Calculated properties

Q: What does PET-OMat-S (machine-learned potential) give for La1 Mn2 Sn2 (#139)?
A: The bulk modulus B is 53 GPa.